First-principles data

BaTiO3(100) (P4mm) with a CdZnTe2(001) (P-4m2) [zincblende (100)] overlayer / r2SCAN+rVV10 / work of separation 0.651 J/m² / shortest distance across 2.05 Å / interface dipole 0.794 eV
ZnSnP2(100) (I-42d) with an YSi2(001) (I4_1/amd) overlayer / r2SCAN+rVV10 (remark: this method failed a lab check: work of separation) / work of separation 1.56 J/m²
GaAs(110) (F-43m) with a CaZrO3(100) (Pnma) overlayer / r2SCAN+rVV10 / work of separation 1.36 J/m² / shortest distance across 1.90 Å / interface dipole -1.18 eV
P63/mmc InSe(0001) on P63/mmc SrIn2P2(0001), fit 2 / r2SCAN+rVV10 / work of separation 0.501 J/m² / shortest distance across 2.76 Å / interface dipole 0.576 eV
Im-3m Cr(100) on P63/mmc Ru(10-10) / r2SCAN+rVV10 / work of separation 4.23 J/m² / shortest distance across 2.14 Å / contact potential -0.986 eV
Nb5Si3(101) (I4/mcm) with an In(101) (I4/mmm) overlayer / r2SCAN+rVV10 / work of separation 2.51 J/m² / shortest distance across 2.80 Å / contact potential 0.308 eV
Zn(0001) coating on BaF2(110) (fluorite structure) / r2SCAN+rVV10 (remark: this method failed a lab check: a work of adhesion's change between two substrates) / work of separation 0.430 J/m² / work of adhesion (at most twice the metal's surface energy) 0.426 J/m² / contact angle 105 degrees
Fd-3m TiW(100) [bcc (100)] on Pnma SrCO3(101) / r2SCAN+rVV10 (remark: this method failed a lab check: work of separation) / work of separation 0.765 J/m²